Computed values

With PBEsol + Boltzmann transport with a constant relaxation time, we obtain for BaRh2B2 [I4/mmm] (cell and coordinates from the r²SCAN meta-GGA) (remark: the same calculation in r2SCAN missed its lab check on Hall coefficients for a constant mean free path; the mean Hall coefficient's sign depends on the scattering that is assumed) a 295 K ordinary Hall coeff. (low field, B along a, − for electrons, + for holes) of -7.41 ×10⁻¹⁰ m³/C, a RH (ordinary, B → 0, B ∥ c, T = 295 K, negative if electron-like) of 16.5 ×10⁻¹⁰ m³/C and an orientation-averaged normal Hall coefficient at 295 K (low field, negative for n-type conduction) of 0.574 ×10⁻¹⁰ m³/C. With RPBE//rev-vdW-DF2, we obtain for the reaction CHCHO* → HCO* + CH* on Ru(10-11) (remark: not checked against measurements) a reaction energy with each species adsorbed separately of -0.81 eV. Calculations on a free-standing (110) film of 10 cation layers cut from rock salt (Fm-3m) MgO (at -2% biaxial strain, bare) with HSE06 on r2SCAN+rVV10 geometries (remark: not checked against measurements; the k-mesh can miss a band edge) yield an ionization energy averaged over both surfaces of 5.38 eV, an EA (average of both surfaces) of 1.87 eV and a calculated band gap Eg (counting any surface states) of 3.5 eV. Calculations on a substitutional tungsten impurity at the silicon site (W(Si)) in zincblende Ge0.5Si0.5 (chemically ordered model, uncharged defect, 2 unpaired e⁻) with DFT (r2SCAN) yield a radial distance R of the 4 nearest Ge atoms from W of 2.48 Å and a W–Ge stretching force constant for the 4 nearest Ge neighbors of 10.0 eV/Å². Calculations on polar orthorhombic (Pca21) Hf0.25Zr0.75O2 with Ge on 6.25% of the cation sites (σ = 0, one Zr23Hf7Ge2O64 SQS supercell, coherent polarization reversal with polar/spacer layer exchange) with r2SCAN+rVV10 (remark: not checked against measurements) yield a ΔE(reversed − initial), same dopant site occupancy of 0.6 meV per formula unit and a c-axis spontaneous polarization, half the polarization change on switching of 43.5 μC/cm2. Calculations on an O atom (bonded to 2 In and 1 Ga; 3.11 Å from the defect) at an O vacancy (charge 0; the missing O was bonded to 2 In and 2 Zn; nearest metals In at 1.5 Å, Zn at 2.3 Å, In at 2.3 Å, Zn at 3.3 Å and Ga at 3.4 Å) in a-InGaZnO4 at a low density of 5.24 g/cm³ with HSE06 on r2SCAN geometries (remark: such values missed their lab check; a learned potential made the glass) yield a ¹⁷O C_Q of 5.44 MHz. Calculations on an In atom (bonded to 5 O; 3.98 Å from the defect) at interstitial H (charge -1; as H on metal; nearest metals In at 1.8 Å, Ga at 2.2 Å, Zn at 2.3 Å, In at 3.1 Å and In at 3.3 Å) in amorphous InGaZnO_x (In/Ga/Zn molar ratio 3/1/2) with DFT (r2SCAN) (remark: such values missed their lab check, which had only other elements; a learned potential made the glass; usually not the lowest form at this charge) yield a quadrupole coupling constant C_Q of ¹¹⁵In of 331 MHz and an asymmetry ηQ of the quadrupole coupling tensor of 0.54. With r2SCAN+rVV10//rev-vdW-DF2, we obtain for the reaction Mo((CH3)3CN)2Cl2* + SiH3* → Mo((CH3)3CN)2Cl* + SiH3Cl* on Mo(110) (remark: this method puts whole depositions too far uphill) a reaction energy with each species adsorbed separately of 0.85 eV.